r²SCAN gives a (1 1 0)-oriented surface of half-Heusler LiMgAs (8.8 Å film) (remark: doubtful) a distance between the film's outermost nuclei of 6.639 Å.
GGA-PBE predicts that a (0 1 0)-oriented surface of Sb2STe2 in C2/m, monoclinic (4.1 Å film) (remark: doubtful: the cells may differ in a second way, such as a distortion that only some of them made, so their differences needn't come from the stated change) has a distance between the film's outermost nuclei of 3.781 Å.
r²SCAN gives a (1 1 0)-oriented surface of B1 LiCl (7.2 Å film) a distance between the film's outermost nuclei of 5.517 Å.
GGA-PBEsol predicts that a (1 1 0)-oriented surface of Rb4HCl3 in P4/mmm, tetragonal (6.5 Å film) has a distance between the film's outermost nuclei of 3.279 Å and a shortest distance between two atoms of 2.830 Å.
GGA-PBEsol predicts that a (11-20)-oriented surface of H2Cd2O2BrCl in P3m1, trigonal (5.5 Å film) has a distance between the film's outermost nuclei of 6.048 Å and a shortest distance between two atoms of 0.975 Å.
GGA-PBE gives a (11-20)-oriented surface of HfTiH4 in R-3m, rhombohedral (6.6 Å film) a distance between the film's outermost nuclei of 5.200 Å and a shortest distance between two atoms of 1.812 Å.
r²SCAN predicts that the (110) surface of CoNiGeSi in Pmm2 (8.9 Å film) (remark: doubtful: the cells may differ in a second way, such as a distortion that only some of them made, so their differences needn't come from the stated change) has a distance between the film's outermost nuclei of 7.098 Å.
GGA-PBEsol predicts that the (11-20) surface of PTaC2 in R3m (9.1 Å film) has a distance between the film's outermost nuclei of 7.786 Å.